DFT results

r2SCAN predicts that rhombohedral Sc2Ag4In (R-3m) has a size of the In NMR quadrupolar coupling CQ of 182 MHz and an In NQR frequency ν_NQR (highest line) of 30.3 MHz.
r2SCAN gives hexagonal HfZn3 (P63/mmc) a size of the Zn NMR quadrupolar coupling CQ of 13.6 MHz and a Zn NQR frequency ν_NQR (highest line) of 3.85 MHz.
r2SCAN gives tetragonal ScFeNiGe2 (I-4m2) a size of the Ge NMR quadrupolar coupling CQ of 20.5 MHz and a Ge NQR frequency ν_NQR (highest line) of 3.19 MHz.
r2SCAN predicts that tetragonal MgIn9Bi2 (P4/mmm) has a size of the Bi NMR quadrupolar coupling CQ of 143 MHz and a Bi NQR frequency ν_NQR (highest line) of 23.9 MHz.